| compound | case | functional | remark | result |
|---|---|---|---|---|
| 2×1-reconstructed Si(001) with all other surface sites terminated by H | reaction F* + H* → HF(g) (recombinative desorption) at the two atoms of one dimer (Si-F and Si-H), 2.36 nm² surface cell | r2SCAN+rVV10 | its k-points omit Γ, so the gap may be too wide | computed HOMO–LUMO gap of the thin slab before reaction (including surface states) 1.96 eV; computed gap between the highest occupied and lowest unoccupied levels of the reacted thin slab (surface states included, any gaseous product removed) 1.17 eV |
| α-quartz SiO2(0001) surface with 9.7 geminal OH groups per nm² | etch step (*O)2SiCl2 + Cl2(g) → (*O)SiCl3 + *OCl (Cl2 breaking the Si-O back bond), 1.44 nm² supercell | HSE06-D3(BJ)//r2SCAN+rVV10 | - | computed HOMO–LUMO gap of the thin slab before the step, including surface states 7.43 eV; HOMO level of the slab before the etch step (E_vac = 0) -9.07 eV; energy of the lowest unoccupied state of the initial slab, referenced to vacuum -1.65 eV; computed band gap of the thin slab with adsorbed products, including surface states 5.80 eV |
| NH2/NH-terminated β-Si3N4(0001) (6.0 NH2/nm², 6.0 NH/nm²) | etch step (*N)SnF3 + HCl(g) → *NH + SnClF3(g) (HCl breaking the last Sn-N back bond; once the site has reacted with 2 HF; Sn in place of the reacting Si atom; the site also has a dative bond to *NH; the site also has a dative bond to *NH2), 1.50 nm² supercell | HSE06-D3(BJ)//r2SCAN+rVV10 | - | computed HOMO–LUMO gap of the thin slab before the step, including surface states 4.84 eV; HOMO level of the slab before the etch step (E_vac = 0) -5.92 eV; energy of the lowest unoccupied state of the initial slab, referenced to vacuum -1.08 eV; computed electronic band gap of the thin slab model at the end of the step, including surface states, with any evolved gas removed 4.16 eV; E_HOMO − E_vac of the slab (after the step, any gaseous product desorbed) -4.89 eV; lowest unoccupied energy level of the slab relative to vacuum after the reaction step and removal of any gaseous product -0.72 eV |
| H-Ge(111) surface with each top Ge atom singly terminated | etch step (*Ge)3GeH + H2(g) → (*Ge)2GeH2 + *GeH (H2 breaking the Ge-Ge back bond), 1.25 nm² supercell | HSE06-D3(BJ)//r2SCAN+rVV10 | its k-points omit Γ, so the gap may be too wide | computed HOMO–LUMO gap of the thin slab before the step, including surface states 1.82 eV; HOMO level of the slab before the etch step (E_vac = 0) -4.86 eV; energy of the lowest unoccupied state of the initial slab, referenced to vacuum -3.04 eV; computed HOMO–LUMO gap of the thin slab at the transition state, including surface states 1.68 eV; computed band gap of the thin slab with adsorbed products, including surface states 1.83 eV |